Computed values

With PET-OMat-S+D3(BJ) (machine-learned potential), we obtain for Ga4TeSe2S in P2/m a lowest optical phonon at the zone centre (negative if imaginary) of 15.84 cm⁻¹.
Calculations on W2Re in Fmmm with PBE yield a volume of 15.7 Å³/atom.
Calculations on the Ta2BP(11-20) surface in R-3m (10.0 Å film) with PBE (remark: doubtful: it includes the strain energy of another functional's geometry) yield a surface energy of 2.41 J/m2.
With PBEsol, we obtain for GeSiN2O in Cc a mean distance from Si to its 4 nearest neighbours of 1.714 Å.